At the optB86b-vdW level, neutral helium in an interstitial position in Ti₂AgAl₃ (No. 166) (24-atom supercell) shows a density of states within about 0.4 eV of the Fermi level of 0.775 states/eV per atom and a spin polarisation near the Fermi level of -3.97 %. At the mBEEF level, a tungsten substitutional on niobium (next to 4 Mo and 4 Rh) in Nb₄Mo₃Rh (No. 47) (1 in every 16 substituted) shows a density of states within about 0.4 eV of the Fermi level of 0.658 states/eV per atom. According to r2SCAN+D3(BJ)-ATM, a germanium substitutional on arsenic in Sc₈CAs₃S₃ (No. 166) (1 in every 6 substituted) has a density of states within about 0.4 eV of the Fermi level of 0.499 states/eV per atom. At the TM level, an arsenic substitutional on gallium in MnGaGe (No. 129) (1 in every 8 substituted) shows a density of states within about 0.4 eV of the Fermi level of 0.445 states/eV per atom, a spin polarisation near the Fermi level of -37.97 %, a net spin moment of the cell of 11.44 μB and a largest spin moment on one atom of 1.759 μB. At the HSE12 level, CrPt₇ (No. 225) shows a density of states within about 0.4 eV of the Fermi level of 0.640 states/eV per atom and a largest spin moment on one atom of 3.826 μB. According to LDA, a sodium substitutional on lithium in LiIrF₆ (No. 148) (1 in every 4 substituted) has a density of states within about 0.4 eV of the Fermi level of 0.660 states/eV per atom, a spin polarisation near the Fermi level of -45.34 %, a net spin moment of the cell of 5.938 μB and a largest spin moment on one atom of 1.130 μB. At the r2SCAN+rVV10 level, a neutral Si-on-Ga antisite (4-fold site) in La2Pd4Ga3Si (C222) (30-atom cell) shows a density of states within about 0.4 eV of the Fermi level of 0.536 states/eV per atom. At the r²SCAN level, Ba₂AuIn₄Ge₃ (No. 21) shows a density of states within about 0.4 eV of the Fermi level of 0.365 states/eV per atom. According to GGA-PBEsol, neutral carbon in an interstitial position in In₃Sn (No. 221) (32-atom supercell) (remark: doubtful) has a density of states within about 0.4 eV of the Fermi level of 0.481 states/eV per atom. At the GGA-PBEsol level, InSnSb (F-43m) (remark: doubtful) shows a density of states within about 0.4 eV of the Fermi level of 0.350 states/eV per atom. At the SCAN+rVV10 level, a neutral Ga-on-Sn antisite in In6GaSn2 (C2/m) (27-atom cell) shows a density of states within about 0.4 eV of the Fermi level of 0.438 states/eV per atom. According to HSE03, a neutral palladium monovacancy in VPt₂Pd (No. 123) (32-atom supercell) has a density of states within about 0.4 eV of the Fermi level of 0.571 states/eV per atom, a spin polarisation near the Fermi level of 37.25 %, a net spin moment of the cell of 12.07 μB and a largest spin moment on one atom of 2.040 μB. According to GGA-PBEsol, a neutral native barium interstitial in Ba₂ScIrO₆ (No. 225) (30-atom supercell) has a density of states within about 0.4 eV of the Fermi level of 0.393 states/eV per atom, a spin polarisation near the Fermi level of -14.85 %, a net spin moment of the cell of 2.612 μB and a largest spin moment on one atom of 0.712 μB. According to WC, Ru2CuAl (P4/mmm) has a density of states within about 0.4 eV of the Fermi level of 0.906 states/eV per atom. According to HSE, an antimony substitutional on bismuth in Ga₂SnBi₂ (No. 139) (1 in every 10 substituted) has a density of states within about 0.4 eV of the Fermi level of 0.465 states/eV per atom. At the r2SCAN-L level, LaIn₂S₄ (No. 65) shows a density of states within about 0.4 eV of the Fermi level of 0.162 states/eV per atom. At the r2SCAN+SOC level, an antimony substitutional on silicon in MgLaRhSi₂ (No. 119) (1 in every 10 substituted) shows a density of states within about 0.4 eV of the Fermi level of 0.411 states/eV per atom. According to r²SCAN, a neutral manganese monovacancy (next to 4 Cr and 4 V) in VCr₂Mn₃ (No. 123) (24-atom supercell) (remark: doubtful: a missing or small moment may come from starting with too little spin, or none) has a density of states within about 0.4 eV of the Fermi level of 1.107 states/eV per atom. At the HSE level, a neutral nickel-on-arsenic antisite in Zr₂NiAsP (No. 194) (30-atom supercell) shows a density of states within about 0.4 eV of the Fermi level of 0.330 states/eV per atom. At the r²SCAN level, Cs₂TcCl₄I₂ (No. 139) shows a density of states within about 0.4 eV of the Fermi level of 0.881 states/eV per atom. According to optB86b-vdW, a bromine substitutional on selenium (site 4 of 4) in Pt₅SSe₄Te₅ (No. 156) (1 in every 12 substituted) has a density of states within about 0.4 eV of the Fermi level of 0.407 states/eV per atom. According to HSE, Ga substituting for Au in Nb3Au2 (I4/mmm) (1 in 10) has a density of states within about 0.4 eV of the Fermi level of 0.456 states/eV per atom. At the LDA level, HfTiS₂Se₂ (No. 10) (remark: doubtful: the average over energy may be far from the value at the Fermi level itself, and can even change the other way) shows a density of states within about 0.4 eV of the Fermi level of 0.235 states/eV per atom. According to r2SCAN+rVV10, YMnCrSi₂ (No. 119) has a density of states within about 0.4 eV of the Fermi level of 0.431 states/eV per atom, a spin polarisation near the Fermi level of 7.08 % and a largest spin moment on one atom of 3.447 μB.